Simulation summary

Ni2Cu2Al3 intermetallic in #12 was studied in DFT (PBE), where its unit cell dimension a equals 8.274 Å, its lattice parameter b equals 3.650 Å, its unit-cell edge length c equals 5.917 Å, its volumetric mass density equals 6.125 g cm⁻³, its average nearest-neighbor distance equals 2.509 Å and its interaxial angle β in the conventional cell equals 99.11 °. Within rev-vdW-DF2, Ta2Te3S in #156 is found to have a formation energy from the elements of -0.5 eV per atom.